Computed values

At the HSE06 hybrid DFT level, AgAs2O6 (C2/m, no. 12) shows a computed band gap of 1.56 eV.